otherwise H-terminated Si(001)-2×1, band of the Si-Cl stretch of Cl bonded to Si (one mode per cell) at the reacting site after the step BCl3(g) → BCl2* + Cl* (at the two atoms of one dimer (bare Si and bare Si)), 2.4 nm² cell by rev-vdW-DF2 (remark: the product may have lower forms) → harmonic vibrational frequency 501 cm-1
wurtzite GaN, interstitial Mo (Mo_i), charge +1, spin 1/2, about C3v symmetry, nucleus: Ga with 4 N at 1.93 to 1.95 Å, 3.78 Å from the atom with the most spin, mean of 3 alike by r2SCAN on HSE06 geometries → spin density integrated over the atom's Voronoi cell 0.003 electrons
short-circuited TiN(111)/Al0.67Sc0.33N(0001)/TiN(111) capacitor with a wurtzite film and Ti-terminated electrodes, 8 cation planes thick, ordered alloy with zigzag chains of the rarer cation, rock-salt TiN strained to fit the film, abrupt single-domain model, with 1 N removed and 1 O added for each outermost cation at its top interface, polarized away from the top interface by r2SCAN+rVV10 (remark: not checked against measurements) → mean out-of-plane polar cation–anion off-centring in the bulk material 0.50 Å
gas-phase dissociative ionization e⁻ + Te(OH)(OtBu) → Te(OH) + OtBu⁺ (rearranged) + 2 e⁻ by B2GP-PLYP-D3(BJ)//ωB97X-D3(BJ) (remark: not checked against measurements) → thermodynamic threshold energy at 0 K 8.32 eV